Simulation summary

[r²SCAN] Zr at a Cu site of the [001] Σ5 (310) symmetric tilt grain boundary in θ-CuAl2, solute coverage of one atom per 0.91 nm² (remark: not checked against measurements; a lower, rearranged form isn't counted; may depend strongly on the coverage): segregation energy at the most stable site, relative to a substitutional site in bulk CuAl2 (negative = favorable segregation) = -1.41 eV